First-principles data

Crystal  Space group  Case  Functional  Result
Ba2CoZnN2  Pmmm  -  PBEsol+SOC  net spin moment 0.00 μB/atom
BaPdS3  P6_3/mmc  -  PBE0  computed smallest direct gap 1.787 eV
Sr2LaFe3O9  P-3m1  -1% biaxial strain in the (0001) plane  r²SCAN  average volume per atom 11.3 Å^3/atom
InGa3Al4N8  P3m1  +2.25% uniaxial strain along [0001]  EV93  CBM effective mass 0.32 m_e